DFT results

[harmonic transition-state theory on r²SCAN+rVV10//rev-vdW-DF2] the reaction SiN(CH3)2* → N(CH3)2* + Si* on Si-terminated MnP-type RhSi(011) (axes b < a < c) (remark: the same calculation in rev-vdW-DF2 missed its lab check on barriers): log10(kf/s⁻¹) at 200 °C = 11.7, log10(kf/s⁻¹) at 300 °C = 12.0, log10(kf/s⁻¹) at 400 °C = 12.2, common logarithm of the rate constant of the back reaction in s⁻¹ per site, at 300 °C and unit coverages = 9.7
[a collision-limit estimate on CCSD(T)//PBE0-D3(BJ)] the gas-phase reaction [Y(vinyl)3]2 → 2 Y(vinyl)3 (remark: not checked against measurements): upper limit of log10 k∞ (k∞ in s⁻¹) at 200 °C = -3.5, upper limit of log10 k∞ (k∞ in s⁻¹) at 300 °C = 0.6, upper limit of log10 k∞ (k∞ in s⁻¹) at 400 °C = 3.4